DFT results

MoOCl₄ adsorbed on the amorphous SiO₂ surface carrying 4.1 OH per square nanometre (adsorbed as the whole molecule, 0.69 per square nanometre) was studied in RPA@PBEsol//r2SCAN+rVV10 (remark: not checked against measurements; one small patch, and a learned potential made the glass; the surface is metastable, as it has a lower form), where its Ead (negative values indicate attraction to the surface) equals -0.80 eV.

Within PBE0-D3(BJ)//ωB97X-D3(BJ), the gas-phase ion-pair dissociation e⁻ + CuCl(NH₂) → Cu(NH₂)⁺ + Cl⁻ + e⁻ (remark: not checked against measurements; the double hybrid and the other functionals disagree) is found to have a thermochemical onset at 0 K of 7.98 eV.

SiCl₃CH₃* on Mo(110) was studied in detailed balance with unit sticking on rev-vdW-DF2 (remark: this method missed its lab check on binding energies), where its log10 of the rate constant for desorption in s⁻¹ at 200 °C equals 9.4, its log10 of the rate constant for desorption in s⁻¹ at 300 °C equals 10.5 and its log10 of the rate constant for desorption in s⁻¹ at 400 °C equals 11.2.

A gold interstitial (Auᵢ) in β-silicon nitride (charge +1, atom: Si with 4 N at 1.71 to 1.78 Å, 2.7 Å from the defect) was studied in r2SCAN, where its ground-state partial charge on silicon from Bader analysis equals 3.07 e and its Si Bader charge variation ΔQ with respect to the perfect lattice equals -0.01 e.

Within r2SCAN ΔSCF on r2SCAN+rVV10 geometries, a surface Ru atom (bonded to 6 Al and 4 Ru, and to C and Si of the adsorbate; 0.3 Å above the adsorbate-free surface's top heavy atom) beside reacted SiMe3F (split into C2H6FSi (on Ru) and CH3 (on Ru)) on clean RuAl(110) surface (θ = 1.00 nm⁻²) (remark: its lab check passed, but had no case like this; its calibration, in a metal, may not carry over; other products may be lower) is found to have a Ru 3d5/2 core-level binding energy (CLBE, Fermi-level reference, aligned to one measured peak) of 279.15 eV.

splitting of AlH₃(N(CH₃)₃)* into AlH₃* and N(CH₃)₃* on the Al/Rh termination of RhAl(110) was studied in rev-vdW-DF2 (remark: this method missed its lab check; it probably has a faster way to split), where its activation barrier relative to the adsorbed reactant equals 0.90 eV and its ETS relative to the gas-phase reactant equals -2.28 eV.

An In atom (bonded to 5 O; 2.74 Å from the defect) at an O vacancy holding two H (charge +2; as one H on metal and a hydroxyl; the missing O was bonded to 2 In and 1 Zn; nearest metals In at 2.1 Å, In at 2.1 Å, Zn at 2.6 Å, Zn at 3.6 Å and Zn at 3.6 Å) in InGaZnO₄ (amorphous, low density, 5.53 g/cm³) was studied in r2SCAN (remark: not checked against measurements; a learned potential made the glass; without the cell's charged background, about 0.2 eV higher per unit of positive charge; with the core hole its sign may differ), where its In 1s XPS binding energy shift (initial-state approximation) referenced to the mean of all In sites in the defect-free film equals 0.37 eV and its In 1s binding energy shift in the initial-state approximation, relative to the same atom without the defect equals 0.43 eV.

The reaction SnCl4(g) + H* → SnCl3* + HCl(g) (exchange with a surface group; the two bonds swap partners) at a surface Ge atom next to Si on H-passivated Si(001)-(2×1) (lateral cell area of 2.36 nm²) was studied in HSE06-D3(BJ)//r2SCAN+rVV10 (remark: not checked against measurements; a lower path may exist), where its Ea (relative to the adsorbed state) equals 1.28 eV, its apparent barrier referenced to separated reactants equals 0.72 eV, its reverse reaction barrier relative to the adsorbed product state equals 1.80 eV and its Ea,overall incl. desorption (largest energy increase from any state to a later one) equals 1.28 eV.